First-principles data

* zinc-blende CdTe (F-43m), interstitial O: r²SCAN+rVV10 with HSE06 band edges (remark: a lower state may be missing; a further charge may be stable) q_max (stable charge states) 0.00 e, lowest stable charge state q -2 e
* Zr-doped MgZnO₂ (Pmc2₁), 12.5% Zr_Zn, 2.6×10²¹ cm⁻³, ordered alloy, periodic array of neutral dopants, at the undoped r2SCAN lattice, no spin-orbit coupling: LAK on r²SCAN geometries (remark: not checked against measurements; the host is distorted throughout the cell; the conduction band edge is ill-defined) ΔE of the lowest split CBM level (doped minus undoped) -1.468 eV, spectral weight of the lowest CBM-derived level 32 %, E(2nd-lowest split CBM level, doped) − E_CBM(undoped) 1.263 eV, spectral weight of the second-lowest level formed by splitting of the conduction band edge E_c 46 %
* cubic Au (Fm3̄m), one fluorine atom captured by a single vacancy, F next to 12 Au: r²SCAN+rVV10 on rescaled r²SCAN geometries (remark: not checked against measurements; it has a very soft mode at the vacancy, so its vibrations are rough) F–vacancy binding energy (relative to interstitial F, positive for attraction, with r2SCAN ZPE correction) 1.60 eV
* the reaction HCOOH* → HCOO* + H* on Ir(111) precovered with 1.2 (EtCp) per nm², 1.61 nm² cell: RPBE//rev-vdW-DF2 (remark: not checked against measurements) ΔE of reaction with adsorbates at infinite separation -0.40 eV